HSE06 on r2SCAN geometries run on amorphous oxide of In and Ga in the atomic ratio 1:1, O atom (bonded to 2 In and 1 Ga; to 2 In and 2 Ga without the defect; 1.82 Å from the defect) at an O vacancy with one H 3.0 Å away (charge +1; as H on metal; the missing O was bonded to 2 In and 2 Ga; the metals nearest to the vacant site are In at 2.2 Å, Ga at 2.4 Å, Ga at 2.4 Å, In at 2.8 Å and Ga at 3.4 Å) (remark: such values missed their lab check; a learned potential made the glass) finished: C_Q (e²qQ/h) of ¹⁷O = 5.83 MHz
LAK on r2SCAN geometries run on amorphous oxide of In and Zn in the atomic ratio 1:5, Zn atom (bonded to 4 O; 3.71 Å from the defect) at interstitial H (charge -1; as H on metal; nearest metals Zn at 1.7 Å, Zn at 1.8 Å, Zn at 2.2 Å, Zn at 2.7 Å and Zn at 2.7 Å) (remark: such values missed their lab check; a learned potential made the glass; usually not the lowest form at this charge) finished: ⁶⁷Zn quadrupole coupling constant (C_Q) = 17.1 MHz
DD-r2SCAN run on tetragonal strontium titanate [I4/mcm, No. 140], Ti-site Au (AuTi), total magnetic moment 1 μB for q = -2 and 0 μB for q = -3 (remark: one charge is never the lowest (negative U); depends on the cell's size; may include a distortion of the host itself) finished: total mass-weighted distortion ΔQ (-2/-3) = 15.07 amu^½ Å, maximum ionic displacement between the -2 and -3 charge states = 0.91 angstrom
r2SCAN+rVV10 run on α-AlF3 (11-20), ligand transfer F* + SiCl4 → Cl* + SiFCl3, which hands Cl to a top Al atom (originally bonded to 5 F), A = 1.39 nm² per surface cell (remark: this method missed its lab check on barriers) finished: intrinsic barrier from the adsorbed state = 0.31 eV, energy of the TS referenced to the separated reactants = -0.48 eV, reverse activation energy from the adsorbed products = 0.39 eV
transition-state theory on r2SCAN+rVV10 run on isolated Co adatom on a pseudomorphic Pd monolayer on Cu(111) (remark: not checked against measurements; a lower site may have been missed; the adatom is metastable, as it's lower once it enters or rearranges the surface; the adatom is partly embedded, or the surface buckles under it; the added element's arrangement is assumed; the prefactor is assumed, and may be tenfold off) finished: per-path rate constant for adatom exchange with a surface atom at 25 °C = 4.2 s⁻¹, per-path rate constant for adatom exchange with a surface atom at 100 °C = 950 s⁻¹, per-path rate constant for adatom exchange with a surface atom at 250 °C = 460000 s⁻¹, per-path rate constant for adatom exchange with a surface atom at 400 °C = 1.4e+07 s⁻¹
HSE06 on r2SCAN geometries run on gallium phosphide [F-43m, No. 216], P-site Si at the 30° Ga-core Shockley partial, Burgers vector 1/6⟨112⟩, line along ⟨110⟩, glide plane (111), core structure: glide set, with its core atoms paired along the line, one defect per 15.4 Å of line (remark: the same calculation in r2SCAN missed its lab check in Si; includes the potential of a charged line, which depends on the cell) finished: defect–dislocation interaction energy, attraction counted as positive, Fermi energy 0.71 eV above the valence band edge = 0.77 eV, defect–dislocation interaction energy, attraction counted as positive, Fermi energy 1.96 eV above the valence band edge = 0.15 eV
HSE06 ΔSCF run on fully strained Si0.5Ge0.5 epilayer on (001)-oriented silicon, Si atom (bonded to 3 Si at 2.36 to 2.60 Å and 1 Ge at 2.41 Å; 2.1 Å from the defect's centre; 0.5 Å into the Si from the interface) at a Ge vacancy (charge -2; 0.7 Å into the Si0.5Ge0.5 from the interface) in a stack (remark: atoms' shifts narrowly missed their lab check; one small model of the interface; the frozen core made Si's shifts 12% too large in test molecules) finished: defect-induced shift in the Si 2p binding energy of the same atom = -0.78 eV
HSE06-D3(BJ)//r2SCAN+rVV10 run on clean GaP (110), neutral O atom on P's site, lateral cell area of 1.25 nm² (remark: r2SCAN+rVV10 missed its lab check) finished: E_seg(6→surface), negative = favourable = -1.35 eV, segregation energy from the sixth atomic layer to the second atomic layer, negative if favourable = -0.39 eV
HSE06 ΔSCF on r2SCAN+rVV10 geometries run on OH/H2O-terminated AlN(0001) (3:1, one adsorbate on each top Al atom), Mo atom (bonded to 2 O and 2 Cl, and to O of the surface) of intact adsorbed MoO2Cl2, adsorbed at a surface density of 1.00 × 10¹⁴ per cm² (remark: its lab check passed, but had no case like this; the slab has an unscreened polarization field; the surface is metastable, as it has a lower form; the slab's own field lowers the top's lines by roughly 0.55 eV against the substrate's; its calibration, in a metal, may not carry over; less sure, as electrons probably drifted into a level that the hole pulls down; functionals disagree widely; less sure for a transition metal in a compound) finished: Mo 3d5/2 core-level binding energy (CLBE, from the surface's pre-adsorption vacuum level, aligned to one measured peak) = 238.51 eV
r2SCAN+rVV10 run on ZB AlN containing 4.17% beryllium and 4.17% silicon (cation basis), zero stress, one Al44Be2Si2N48 special quasirandom structure (SQS) finished: effective number of nearest neighbors of Al = 4.0, average first-shell bond length of Al = 1.886 angstrom, effective number of nearest neighbors of Si = 4.0, average first-shell bond length of Si = 1.770 angstrom, effective number of nearest neighbors of Be = 3.9, average first-shell bond length of Be = 1.822 angstrom
B3LYP-D4/C-PCM run on second transition structure along the aqueous pathway for H3O⁺-assisted Al–O scission by HF in Al2O3 modeled as an AlF2(H2O)-OAl(OH)2(H2O) cluster, 3 further explicit waters, etchant at 1 mol/L, its parts already together, a path on which the metal first binds the new group; at this point: Al-O breaks finished: absolute value of the imaginary frequency = 46 cm⁻¹
HSE06 run on ordered Hf0.5Zr0.5O2 [Pc, No. 7], O-site C paired with a H interstitial (C_O–H_i), at an O site coordinated by 2 Hf and 2 Zr (mean distance 2.19 Å), magnetic moment 1 μB in charge state -2 and 0 μB in charge state -3, metastable configuration in charge state -2 (remark: one charge is never the lowest (negative U); such values missed their lab check) finished: Franck–Condon shift dFC in charge state -2, from the geometry of charge state -3 = 0.95 eV, Huang–Rhys factor in charge state -2, starting from the geometry of charge state -3 = 24, ħω_eff, charge state q = -2, along the -2/-3 configuration coordinate = 32 meV, Franck–Condon shift dFC in charge state -3, from the geometry of charge state -2 = 0.99 eV, Huang–Rhys factor in charge state -3, starting from the geometry of charge state -2 = 25, ħω_eff, charge state q = -3, along the -2/-3 configuration coordinate = 33 meV
r2SCAN run on amorphous In-Ga-Zn oxide (In:Ga:Zn = 5:1:6), O atom (neighbours Zn at 2.01 Å (which has 4 O), In at 2.09 Å (4 O), In at 2.24 Å (5 O), In at 2.28 Å (6 O); 2.61 Å from the defect) at an O vacancy (charge 0; the missing O was bonded to 3 In and 1 Zn; nearest metals Zn at 1.6 Å, In at 2.1 Å, In at 2.3 Å, In at 2.8 Å and In at 2.9 Å) (remark: such values missed their lab check; a learned potential made the glass) finished: C_Q (e²qQ/h) of ¹⁷O = 3.02 MHz, asymmetry parameter η of the electric field gradient tensor = 0.89
r2SCAN run on zinc blende Si0.5Ge0.5, Ge-site B paired with Ge-site P (BGe–PGe), ordered phase of the alloy, net charge 0, Cs point symmetry finished: ⟨d(B–Si)⟩ (defect B, 4 neighbors, 64-site cell, 1 k-point) = 2.105 angstrom, ⟨d(P–Si)⟩ (defect P, 4 neighbors, 64-site cell, 1 k-point) = 2.385 angstrom, total spin moment m_spin = 0 μ_B
rev-vdW-DF2 run on bare m-ZrO2(-111) surface, ordered monolayer of the thiol C6H5F9S (R-SH → RS* + H*, R = 1H,1H,2H,2H-perfluorohexyl, H* on a surface anion), molecules packed at 3.38 per nm², 3 to a cell (remark: this kind of calculation missed its lab check; protons moved, so the layer isn't quite the equation's product) finished: d_SAM (top uncoated-surface atom to top adsorbate atom, excl. H) = 8.1 angstrom
r2SCAN run on amorphous oxide of In and Ga in the atomic ratio 1:2, In atom (with a share of the trapped electrons; neighbours O at 2.15, 2.21, 2.26, 2.41 and 2.58 Å; nearest metal Ga at 2.79 Å; 1.75 Å from the defect) at an O vacancy (charge 0; the missing O was bonded to 2 In and 1 Ga; nearest metals Ga at 1.5 Å, In at 1.8 Å, In at 2.3 Å, Ga at 3.4 Å and Ga at 3.4 Å) (remark: such values missed their lab check, which had only other elements; a learned potential made the glass) finished: ¹¹⁵In quadrupolar coupling constant C_Q = -301 MHz, asymmetry parameter η of the electric field gradient tensor = 0.84